Simulation summary

compound & symmetry & case & theory & remark & A$_{iso}$(²⁹Si) [MHz] & ²⁹Si anisotropic hyperfine parameter b (with A∥ = a + 2b) [MHz] \\
\hline
4H-SiC & P63mc & Mg on Si's site next to interstitial F, 4H polytype, charge +1, spin 1, on the quasi-cubic site of Si, about Cs symmetry, nucleus: Si with 4 C at 1.85 to 1.89 Å, 1.85 Å from the atom with the most spin, mean of 2 alike, the lower in isotropic coupling's size of 2 such & PBEsol on HSE06 geometries & the isotropic part lacks core polarization & 9.03 & 0.10 \\
c-Si & - & Pt–Sb defect pair (Pt$_{\mathrm{Si}}$–Sb$_{\mathrm{Si}}$), charge 0, spin 1/2, about Cs symmetry, nucleus: Si with 4 Si at 2.35 to 2.37 Å, 3.85 Å from the atom with the most spin, mean of 2 alike & PBEsol on HSE06 geometries & the isotropic part lacks core polarization & -28.8 & -3.76 \\